Computed values

## rhombohedral LuWAs₃ (R-3c), under 4 GPa
SCAN results
computed bandgap energy: 0.0 eV